First-principles data

Rb3CrH6 (space group Fm-3m, cubic) by r²SCAN shifted to the HSE06 gap => refractive index at long wavelengths 1.68, electronic permittivity 2.81, refractive index at 589 nm 1.71, Abbe number 32, onset of direct absorption at 1 per μm 5.07 eV, calculated onset above band gap 0.22 eV
InGa2As3 (space group Cc, monoclinic) by r²SCAN+rVV10 shifted to the HSE06 gap => refractive index at long wavelengths 3.33, electronic permittivity 11.1, refractive index at 589 nm 3.82, birefringence at long wavelengths 0.011, birefringence at 589 nm 0.011, onset of direct absorption at 1 per μm 1.08 eV
Ba2LaMoO6 (space group P2_1/c, monoclinic) by r²SCAN+U shifted to the HSE06 gap => refractive index at long wavelengths 2.23, electronic permittivity 4.98, refractive index at 589 nm 1.86, birefringence at long wavelengths 0.023, birefringence at 589 nm 0.311, onset of direct absorption at 1 per μm 1.79 eV
Cs2ThMo3O12 (space group Pnnm) by r²SCAN shifted to the HSE06 gap => refractive index at long wavelengths 1.86, electronic permittivity 3.48, refractive index at 589 nm 1.90, birefringence at long wavelengths 0.016, birefringence at 589 nm 0.017, Abbe number 31
KTlZrTe3 (space group P2_1/m, monoclinic) by r²SCAN+rVV10 shifted to the HSE06 gap => refractive index at long wavelengths 3.32, electronic permittivity 11.0, refractive index at 589 nm 3.14, birefringence at long wavelengths 0.596, birefringence at 589 nm 0.738, onset of direct absorption at 1 per μm 0.91 eV
CsCl2 (space group I4/mmm, tetragonal) by r²SCAN+rVV10 shifted to the HSE06 gap => refractive index at long wavelengths 1.91, electronic permittivity 3.66, refractive index at 589 nm 2.10, birefringence at long wavelengths 0.896, birefringence at 589 nm 1.294, onset of direct absorption at 1 per μm 3.23 eV
Ba2SnF8 (space group C2/m, monoclinic) by r²SCAN shifted to the HSE06 gap => refractive index at long wavelengths 1.46, electronic permittivity 2.12, refractive index at 589 nm 1.46, birefringence at long wavelengths 0.027, birefringence at 589 nm 0.028, Abbe number 87
PbPtTiO6 (space group P-31c, trigonal) by r²SCAN shifted to the HSE06 gap => refractive index at long wavelengths 2.74, electronic permittivity 7.52, refractive index at 589 nm 3.36, birefringence at long wavelengths 0.115, birefringence at 589 nm 0.067, onset of direct absorption at 1 per μm 1.85 eV
Na2Mg(SO3)2·2H2O (space group P-1, triclinic) by r²SCAN+rVV10 shifted to the HSE06 gap => refractive index at long wavelengths 1.58, electronic permittivity 2.49, refractive index at 589 nm 1.59, birefringence at long wavelengths 0.098, birefringence at 589 nm 0.102, Abbe number 56
C6H3ClF5N (space group P-1, triclinic) by r²SCAN+rVV10 shifted to the HSE06 gap => refractive index at long wavelengths 1.64, electronic permittivity 2.69, refractive index at 589 nm 1.67, birefringence at long wavelengths 0.284, birefringence at 589 nm 0.312, Abbe number 30
BaAu2Se2 (space group I4_1/amd, tetragonal) by r²SCAN+rVV10 shifted to the HSE06 gap => refractive index at long wavelengths 2.52, electronic permittivity 6.37, refractive index at 589 nm 2.74, birefringence at long wavelengths 0.127, birefringence at 589 nm 0.215, onset of direct absorption at 1 per μm 2.29 eV
Rb4I3Br (space group Cmmm) by r²SCAN shifted to the HSE06 gap+SOC => refractive index at long wavelengths 1.68, electronic permittivity 2.81, refractive index at 589 nm 1.71, birefringence at long wavelengths 0.001, birefringence at 589 nm 0.001, Abbe number 28
CaY2IrO6 (space group P2_1/c, monoclinic) by r²SCAN shifted to the HSE06 gap => refractive index at long wavelengths 2.19, electronic permittivity 4.81, refractive index at 589 nm 2.06, birefringence at long wavelengths 0.214, birefringence at 589 nm 0.248, onset of direct absorption at 1 per μm 1.69 eV
C10H6O4N4 (space group Fmmm, orthorhombic) by r²SCAN+rVV10 shifted to the HSE06 gap => refractive index at long wavelengths 1.92, electronic permittivity 3.70, refractive index at 589 nm 2.03, birefringence at long wavelengths 0.596, birefringence at 589 nm 0.706, Abbe number 9.6
C14H9LaN2O10 (space group P-1, triclinic) by r²SCAN+rVV10 shifted to the HSE06 gap => refractive index at long wavelengths 1.86, electronic permittivity 3.46, refractive index at 589 nm 1.93, birefringence at long wavelengths 0.491, birefringence at 589 nm 0.575, Abbe number 16
K2MgHF3 (space group Immm, orthorhombic) by r²SCAN shifted to the HSE06 gap => refractive index at long wavelengths 1.46, electronic permittivity 2.12, refractive index at 589 nm 1.46, birefringence at long wavelengths 0.011, birefringence at 589 nm 0.012, Abbe number 70
C6H12N2O8 (space group P2_1/c, monoclinic) by r²SCAN+rVV10 shifted to the HSE06 gap => refractive index at long wavelengths 1.55, electronic permittivity 2.40, refractive index at 589 nm 1.56, birefringence at long wavelengths 0.078, birefringence at 589 nm 0.082, Abbe number 60
BaRuPoO6 (space group P312, trigonal) by r²SCAN shifted to the HSE06 gap => refractive index at long wavelengths 2.79, electronic permittivity 7.78, birefringence at long wavelengths 0.890, birefringence at 589 nm 0.712, onset of direct absorption at 1 per μm 1.60 eV, calculated onset above band gap 0.03 eV
Zn2WMoN4 (space group P-6m2) by r²SCAN shifted to the HSE06 gap => refractive index at long wavelengths 3.39, electronic permittivity 11.5, refractive index at 589 nm 3.81, birefringence at long wavelengths 0.586, birefringence at 589 nm 0.895, onset of direct absorption at 1 per μm 2.31 eV
MgIn2GeO6 (space group R3) by r²SCAN shifted to the HSE06 gap => refractive index at long wavelengths 1.92, electronic permittivity 3.70, refractive index at 589 nm 1.96, birefringence at long wavelengths 0.048, birefringence at 589 nm 0.051, Abbe number 35
TlBiCo2Cl8 (space group R-3) by r²SCAN+U+rVV10 shifted to the HSE06 gap => refractive index at long wavelengths 1.97, electronic permittivity 3.88, refractive index at 589 nm 2.03, birefringence at long wavelengths 0.020, birefringence at 589 nm 0.025, Abbe number 21
Ca2YRuO6 (space group P2_1/c, monoclinic) by r²SCAN shifted to the HSE06 gap => refractive index at long wavelengths 2.21, electronic permittivity 4.90, refractive index at 589 nm 2.35, birefringence at long wavelengths 0.047, birefringence at 589 nm 0.075, onset of direct absorption at 1 per μm 2.92 eV
TaCoGe (space group F-43m, cubic) by r²SCAN shifted to the HSE06 gap => refractive index at long wavelengths 4.14, electronic permittivity 17.2, refractive index at 589 nm 5.04, onset of direct absorption at 1 per μm 2.29 eV, calculated onset above band gap 0.52 eV, onset of direct absorption at 10 per μm 2.47 eV
Na2LiTlF6 (space group P21/c) by r²SCAN shifted to the HSE06 gap => refractive index at long wavelengths 1.49, electronic permittivity 2.23, refractive index at 589 nm 1.51, birefringence at long wavelengths 0.017, birefringence at 589 nm 0.018, Abbe number 49